Compound  Space group  Case  Functional  Remark  Result
BaPdO₃  No. 12  -  MACE-MPA-0 (machine-learned potential)  -  lowest ω_opt(Γ) (< 0 if imaginary) 46.46 1/cm
Ga₆N₂P₂BiSb  No. 1  -  optB88-vdW  doubtful: it includes the strain energy of another functional's geometry  ΔE_f -0.14 eV per atom
Ti₄Co₃Cu  No. 47  [100]–[010] shear strain: +1.5%  EAM (force field)  -  lowest ω_opt(Γ) (< 0 if imaginary) 19.42 1/cm
Ag₂InAlS₂Se₂  No. 1  -  HISS  -  calculated bandgap energy 2.45 eV
LaPtGa₃  No. 107  -  DFT-r2SCAN  -  ΔE_f -0.92 eV per atom
GaTaO₄  No. 65  ε_[010] = +3%, uniaxial  optB88-vdW  -  strain energy per atom 6.064 meV atom⁻¹; uniaxial stress (+ tensile, − compressive) 5.825 GPa
CoCrN₂  No. 186  -  PBEsol+SOC  -  electronic DOS in a window of about ±0.2 eV centered on the Fermi energy 0.658 states/eV per atom
AlBN₂  No. 31  under biaxial strain of -1% in the (001) plane  GLLB-SC  -  calculated bandgap energy 6.99 eV
Ba₅Ga  No. 123  -  DFT-PBEsol  -  K_0 11 GPa
VFe2Rh  I4/mmm  -  DFT-r2SCAN  doubtful  ΔE_f -0.14 eV per atom
CsKSb2STe2Se  P1  -  AK13  -  electron effective mass 0.96 m₀
TaIrNiAl  No. 160  -  DFT-r2SCAN  -  ΔE_f -0.62 eV per atom
Ti₃RuCu₄  No. 123  -  DFT-r2SCAN  -  ΔE_f -0.29 eV per atom
GaAl2BAs4  Pmm2  -  DFT-PBEsol  -  ΔE_f -0.19 eV per atom
InGaAlSb₂As  No. 9  -  DFT-HSE06  -  mass density 5.125 g/cc; mean nearest-neighbour (NN) spacing 2.570 Å; a-axis length 7.509 Å; unit-cell edge length b 12.99 Å; unit-cell parameter c 7.460 Å; conventional unit-cell parameter β 109.2 °
K₂Cd₂F₄BrCl  No. 107  -  SevenNet-0 (machine-learned potential)  -  shear modulus (VRH average) 6.55 GPa; Young's modulus (Voigt–Reuss–Hill average) 18.02 GPa; elastic constant C11 47.19 GPa; elastic constant C12 18.93 GPa; elastic constant C13 16.92 GPa; elastic constant C33 27.42 GPa
Nb₂Mo₂Se₅Te₃  No. 156  -  r²SCAN+rVV10+SOC  -  electronic DOS in a window of about ±0.4 eV centered on the Fermi energy 0.290 states/eV per atom; maximum site-projected spin moment 0.529 Bohr magnetons; largest absolute orbital contribution to an atom's magnetic moment 0.013 Bohr magnetons
TiAlC₂  No. 123  -  BEEF-vdW  -  mean atomic volume 10.0 A^3/atom
CuAl₂BiSe₂  No. 119  -  DFT-HSE06  -  calculated minimum direct band gap 0.639 eV
Ba₂SrO₃  No. 71  ε_[010] = -1.5%, uniaxial  DFT-r2SCAN  -  a-axis length 3.826 Å; unit-cell edge length b 5.336 Å; unit-cell parameter c 11.61 Å; mass density 5.749 g/cc; mean nearest-neighbour (NN) spacing 2.642 Å; min. Ba–1NN distance 2.672 Å
Mo3Ni2  C2/m  on the lattice of Fe3Ni2  DFT-r2SCAN  -  calculated bandgap energy 0.00 eV
Ag₂HgSiTe₂Se₂  No. 7  -  DFT-PBEsol  -  calculated bandgap energy 0.17 eV
HfPtGe₂  No. 129  -  DFT-HSE06  -  elastic constant C33 212.7 GPa; elastic constant C44 81.11 GPa; VRH Poisson's ratio 0.290; polycrystalline longitudinal elastic wave velocity v_l 4.212 km/s; transverse acoustic velocity v_T in polycrystalline form 2.289 km/s; Debye temperature from elastic wave velocities 295.6 K
MgLa2GeO6  C2/m  -  DFT-HSE06  -  calculated bandgap energy 5.43 eV